Computed values

When the etch step (*O)2SiF2 + CHF3(g) → (*O)SiF3 + *OCHF2 (CHF3 breaking the Si-O back bond) on hydroxylated α-quartz SiO₂(0001) (9.7 geminal silanols/nm²) (1.44 nm² slab model) is calculated with HSE06-D3(BJ)//r2SCAN+rVV10 with a CCSD(T) cluster correction (remark: not checked against measurements), the reactant adsorption energy (negative if bound) is -0.29 eV and the E(product) − E(separated reactants) is 1.62 eV.

When HCO* decomposition into CO* and H* on rhodium (111) precovered with 6.0 CO nm⁻² (lateral cell area: 1.01 nm²) is calculated with r2SCAN+rVV10//rev-vdW-DF2 (remark: not checked against measurements; the slab's lower magnetic state isn't used), the reaction energy at infinite separation of the adsorbed species is -0.93 eV.

We ran r2SCAN+rVV10 on an unsupported (110) nanosheet comprising 8 cationic layers of m-ZrO₂ (P21/c) (1 H₂O(ads) per side per cell, cell area 39 Å²) (remark: the same calculation in HSE06 missed its lab check; sensitive to the arrangement of H; the k-mesh can miss a band edge) and found that its average bulk-referenced IP of the two surfaces is 6.88 eV.

We ran DFT (r2SCAN) on Mg/Ge co-substituted wurtzite AlN with cation-site fractions of 16.7% Mg and 16.7% Ge (zero stress, one Al₃₂Mg₈Ge₈N₄₈ special quasirandom structure (SQS), single-domain) (remark: the same calculation in r2SCAN+rVV10 missed its lab check) and found that its piezoelectric charge coefficient (d33) is 4.9 pm/V, its piezoelectric charge coefficient (d31) is -2.1 pm/V, its piezoelectric charge coefficient (d15) is -2.9 pm/V and its d33,f piezo coefficient of a clamped thin film (c-axis direction) is 3.75 pm/V.

We ran scalar-relativistic Hartree-Fock on an isolated pair of neutral S and Ir atoms (lowest electronic state found, relative to the separate atoms) (remark: not checked against measurements) and found that its potential energy of interaction with the atoms 0.7 Å apart is 561.0 eV, its potential energy of interaction with the atoms 0.8 Å apart is 342.3 eV and its potential energy of interaction with the atoms 0.9 Å apart is 209.5 eV.

When the reaction MoHCp(CO)3(g) + 1/4 CH3CH2OH(g) → Mo(s) + 13/8 CH2CHCCH(g) + 1/4 CH3CHO(g) + 3/2 CO2(g) is calculated with CCSD(T) with measured sublimation enthalpies, the enthalpy change of the reaction at 298 K is 2.46 eV.

When the gas-phase reaction Si(CH3)3(N(C(CH3)(NCH3))(CH3)) → Si(CH2)(CH3)(N(C(CH3)(NCH3))(CH3)) + CH4 is calculated with PBE0-D3(BJ), the ν‡ (magnitude of the imaginary frequency) is 1374 1/cm, the d_TS(C-H), breaking bond is 1.526 Å, the d_TS(Si-C), breaking bond is 2.385 Å and the C···H distance in the TS geometry (bond making) is 1.356 Å.

When the band of the symmetric Hf-O stretch of OH bonded to two Hf (mixed with the symmetric Hf-O stretch of O bonded to two Hf; skeletal bend at Hf bonded to two Cl and three O; one mode per cell) at the reacting site before the step (O)2HfCl2* + H2O → (O)2HfCl(OH)* + HCl (earlier: HfCl4 binds at O-H and loses Cl as HCl, then the grafted group loses Cl as HCl to another O-H) on hydroxylated monoclinic HfO₂(1̄11) with terminal and bridging OH densities of 2.3 and 2.3 nm⁻² respectively (A_cell = 1.3 nm²) is calculated with rev-vdW-DF2, the mean bond length ⟨r⟩ of the stretching bonds is 2.132 Å.

When a tungsten-for-gallium substitution in indium gallium zinc oxide (R3m) (orientationally averaged, ordered configuration, 1×10²⁰ cm⁻³ defects in the +3 charge state, without scattering by free carriers) is calculated with HSE06 (partly with r2SCAN force constants) + T-matrix and Boltzmann transport (remark: the same calculation in r2SCAN missed its lab check on dopants that give free carriers; the defect's scattering is probably a little low; the real, disordered material conducts heat much less well), the phonon thermal conductivity at 200 K is 27.2 W/m·K, the phonon thermal conductivity at 400 K is 13.5 W/m·K and the phonon thermal conductivity at 600 K is 9.16 W/m·K.

We ran LAK + Landauer transport on the (32-53) twin boundary in WC-type WC (remark: the same calculation in r2SCAN missed its lab check on pure metals' clean boundaries) and found that its resistance-area product is 7.82 fΩ m², its R̄ is 62.1 % and its Landauer conductance per unit cross-sectional area is 0.07938 ×10¹⁵ S/m².

We ran rev-vdW-DF2 on H transfer from adsorbed NH₃ to adsorbed acac, giving Hacac* + NH₂*, on Ru(0001) (Hacac: acetylacetone (enol), acac: acetylacetonate) (remark: this method missed its lab check; a lower minimum lies just before the saddle) and found that its barrier height from the separately adsorbed reactants is 1.04 eV.

We ran B3LYP-D4/C-PCM on hydrolytic cleavage of the silicon–oxygen bond of the SiO₂ model compound Si(OSiH₃)₂(OCH₃)-OSiH₃ by H₃O⁺ in aqueous acid (plus 3 explicit H2O, etchant conc. 1 M, proceeding associatively) (remark: this method missed its lab check; probably too high, as the hydronium must stay beside the bond) and found that its free-energy increase ΔG at 25 °C between the two states identified by ωB97M-V as setting the barrier is 95.5 kJ mol⁻¹.

We ran a collision-limit estimate on ωB97M-V//PBE0-D3(BJ) on the gas-phase reaction SnMe3Br → SnMe3 + Br (remark: not checked against measurements) and found that its log10 k_∞ (s⁻¹), upper bound, 200 °C is -22.2, its log10 k_∞ (s⁻¹), upper bound, 300 °C is -15.4 and its log10 k_∞ (s⁻¹), upper bound, 400 °C is -10.7.

When Cl interstitial in amorphous In-Ga-Zn-O (In:Ga:Zn = 1:2:1) (site where it relaxes to chloride at q = -1, with a Cl–Zn bond of 2.30 Å and a Cl–In bond of 2.94 Å, Fermi level at the CBM, referenced to ½Cl₂) is calculated with hybrid DFT (HSE06) (remark: a learned potential made the glass; not checked against measurements; one site in one model), the defect formation energy E^f[X^q] for q = -1 is 0.01 eV.

We ran ωB97M-V//PBE0-D3(BJ) on the gas-phase reaction cyclo[C(CH3)(SiH3)CHCHCHCH] → cyclo[C(CH2)CHCHCHCH] + SiH4 (remark: this method missed its lab check on main-group barriers) and found that its transition-state enthalpy relative to reactants at 298 K, one step is 294.9 kJ mol⁻¹.

When the gas-phase dissociation Mo(O)MeCl⁺ → MoMeCl⁺ + O is calculated with ωB97M-V//ωB97X-D3(BJ) (remark: not checked against measurements; unsure, as CCSD(T) disagrees), the fragmentation energy at 0 K is 6.05 eV.

We ran r2SCAN+rVV10 on a stack of MoSe2, MoSe2 and WSe2 (bottom to top) in AbA CaC BcB stacking (anion positions in capital letters, lowest plane first, strained to remove the lattice mismatch) (remark: not checked against measurements) and found that its lattice constant is 3.303 Å, its biaxial strain Δa/a_0 of the MoSe₂ sheet is 0.01 %, its biaxial strain Δa/a_0 of the WSe₂ sheet is -0.02 %, its interlayer adhesion energy per interface is 21.62 meV/Å², its out-of-plane potential difference (top minus bottom, in vacuum) is 133.2 mV and its vertical 2D polarization (up is positive) is 1.179 pC/m.

We ran RPBE on a palladium vacancy defect in Pd₂Al₃ (P3̄m1) (remark: the same calculation in r2SCAN missed its lab check on diffusion in compounds) and found that its effective formation energy at 300 °C and exact stoichiometry is 0.90 eV.

When Heusler Rh₂CuSn (single-crystalline, (001) top surface, I ∥ [110], specularity parameter p = 0 at all surfaces) is calculated with r2SCAN + a Boltzmann size-effect model (remark: not checked against measurements; its bulk resistivity comes from a calculation that missed its lab check), the ρ_film (5 nm, 295 K) is 23.8 μΩ·cm, the ρ_film (10 nm, 295 K) is 15.1 μΩ·cm and the ρ_film (20 nm, 295 K) is 10.1 μΩ·cm.

When the gas-phase reaction AuMe(PMe3) → AuMe + PMe3 is calculated with a collision-limit estimate on PBE0-D3(BJ) (remark: not checked against measurements), the log10 k_∞ (s⁻¹), upper bound, 200 °C is -4.1, the log10 k_∞ (s⁻¹), upper bound, 300 °C is -0.3 and the log10 k_∞ (s⁻¹), upper bound, 400 °C is 2.3.

When the gas-phase ion-pair formation e⁻ + BH(OMe)2 → B(OMe)2⁺ + H⁻ + e⁻ is calculated with CCSD(T)//ωB97X-D3(BJ) (remark: not checked against measurements), the thermochemical onset at 0 K is 9.88 eV.

We ran transition-state theory on optB88-vdW//r2SCAN+rVV10 on BCl3 adsorbed on Si(100)-(2×1), with one H on each dimer atom (1.18 nm² cell) (remark: not checked against measurements) and found that its log10 of the first-order rate constant for molecular desorption in s⁻¹ at 150 °C is 12.3 and its log10 of the first-order rate constant for molecular desorption in s⁻¹ at 250 °C is 12.9.

When the surface reaction NH₂NH(a) → NHNH(a) + H(a) on the N termination of ε-TaN(101̄1) is calculated with optB88-vdW//rev-vdW-DF2 (remark: the same calculation in rev-vdW-DF2 missed its lab check), the E_a from the adsorbed reactant is 0.56 eV.

We ran LAK on r2SCAN geometries on an In atom (bonded to 6 O at 2.14 to 2.21 Å) in In-Zn-O in the amorphous phase (In:Zn at. ratio 2:1) (pristine structure from quench run 1) (remark: such values missed their lab check, which had only other elements; a learned potential made the glass) and found that its quadrupole coupling constant C_Q of ¹¹⁵In is -81 MHz.

We ran TASK on r2SCAN geometries on Ge-site-doped SiGe (F-43m) with 3.7×10²⁰ Al atoms per cm³ (1.56% of that sublattice) (non-SOC calculation, ordered alloy host at its undoped r2SCAN lattice constants, periodic neutral impurity array) (remark: not checked against measurements) and found that its band velocity at the Fermi surface normalized to the undoped band's (corrected for the dopant array's band folding) is 0.98, its Fermi-surface spectral weight of the unfolded band is 95 %, its proportion of the band's wavefunction weight on Al sites at E = E_F is 1.6 % and its pre-doping band weight on the replaced atom at E_F is 1.0 %.

We ran optB88-vdW//rev-vdW-DF2 on IrH(PF3)4 adsorbed on Ir(111) precovered with 5.0 P per nm² (1.61 nm² cell) (remark: the same calculation in rev-vdW-DF2 missed its lab check on clean surfaces; an adsorbed state may be short-lived) and found that its ΔΔE_ads vs. clean surface (positive = weaker binding) is 0.08 eV.

We ran RPBE//rev-vdW-DF2 on the reaction Ru(chd)(CO)3(g) + SiCl4(g) + H2(g) → RuSi(s) + C6H6(g) + 3 CO(g) + 4 HCl(g) (chd: 1,3-cyclohexadiene) (remark: this method missed its lab check, putting depositions too far uphill) and found that its electronic contribution to the reaction energy is 3.70 eV, its Gibbs free energy of reaction at 200 °C and 1 bar partial pressure of each gas is -0.14 eV, its Gibbs free energy of reaction at 300 °C and 1 bar partial pressure of each gas is -0.85 eV and its Gibbs free energy of reaction at 400 °C and 1 bar partial pressure of each gas is -1.57 eV.

We ran r2SCAN+rVV10 on the reaction C4H12NSi* + H2 → C4H13NSi + H* at a full inhibitor layer of bis(dimethylamino)dimethylsilane (bound by SiMe2(NMe2)2 → SiC4H12N* + C2H6N*; 1.1 per nm²) on bare TiN(100) surface (slab cell with a surface area of 1.78 nm²) (remark: this method missed its lab check on layers' densities and losses; its electronic state is in doubt; other bonds change too) and found that its energy barrier with respect to the adsorbed state is 2.37 eV, its ΔE‡ relative to the separated reactants is 2.30 eV, its ΔE_rxn (separated reactants → adsorbed products) is 0.83 eV and its reaction energy for desorption of the gaseous product is 1.26 eV.

We ran r2SCAN + T-matrix and Boltzmann transport on V on Sn's site in rutile SnO2 (P42/mnm) (charge +1, no free-carrier scattering, 1e20 defects/cm³, averaged over directions) (remark: this method missed its lab check on dopants that give free carriers; the defect's scattering is probably a little low; the change in the bonds probably reaches beyond the atoms calculated) and found that its κ_lat at 300 K with the defect modeled as a pure force-constant perturbation is 36.0 W/m·K.

When an O atom (bonded to 2 Ta at 1.86 to 1.92 Å with an angle of 154°; 4.0 Å into the amorphous Ta2O5 from the electrode's outer plane) in a stack of amorphous Ta2O5 between TiN(001) electrodes with 5.2 more O per nm² is calculated with LAK ΔSCF on r2SCAN geometries (remark: atoms' shifts narrowly missed their lab check; one small model of the interface; the oxide's binding energies are probably too high), the O 1s BE (vs. E_F, calibrated to one measured line) is 530.40 eV.

We ran CCSD(T)//ωB97X-D3(BJ) on the reaction MoF₅(g) + e⁻ → MoF₄⁺(g) + F(g) + 2e⁻ (remark: not checked against measurements; some of this molecule's thresholds have a large triples correction) and found that its thermochemical onset at 0 K is 13.54 eV.

We ran RPBE//r2SCAN+rVV10 on the reaction GeH4(g) → GeH3* + H* (dissociative adsorption; GeH3 goes to the Ge atom and H to the Si atom) at the two atoms of one dimer (bare Si and bare Ge) on clean Si₀.₇₅Ge₀.₂₅(001)-(2×1) surface of a layer commensurate with the silicon lattice (−1.0% in-plane strain) (lateral cell area of 2.36 nm²) (remark: r2SCAN+rVV10 missed its lab check on barriers; one random arrangement of the alloy; other bonds change too) and found that its activation energy with respect to the adsorbed reactant is 0.32 eV, its ΔE_TS with reactants at infinite separation as reference is 0.40 eV and its overall reaction barrier, maximum energy rise from any state to a subsequent state is 0.40 eV.